compound, symmetry, functional, remark, enthalpy of mixing ΔH_mix from the Cm end members Si₃C₂ and Ge₃C₂ [meV atom⁻¹]
SiGe₂C₂, Cm, r²SCAN, doubtful: it includes the strain energy of another functional's geometry, 71.37